Computed values

## amorphous SiO₂ with a surface Si-CH₃ density of 4.1 nm⁻², C atom (in C12H28HfO4; bonded to H, O and 2 C; one of 4 alike) of reacted Hf(OiPr)4 (split into C9H21HfO3 (on O) and C3H7O (on Si)), coverage 0.34 per nm²
r²SCAN+rVV10 results
remark: one small patch, and a learned potential made the glass; other products may be lower
C–H bond length: 1.10 Å
C–O bond length: 1.42 Å
C-C bond distance: 1.52 Å
height relative to the topmost heavy atom of the surface before adsorption: 1.8 Å